Hg2PI in R3m, +1.2% uniaxial strain along [11-20] / PBE+D3(BJ) / energy difference ΔE with respect to the unstrained lattice 0.348 meV atom⁻¹ / σ (uniaxial, tension positive) 0.378 GPa